Simulation summary

Formula & Symmetry & Case & Functional & Density of electronic states g(E) within roughly 0.2 eV on either side of the Fermi level [states/eV per atom] & Degree of spin polarisation around E$_F$ [%] & Maximum site-projected spin moment [μ_B] \\
\hline
Cu2CdSiO4 & P-3m1 & on the lattice of Cu2ZnSiO4 & PBE & 0.316 & -27.41 & 0.106 \\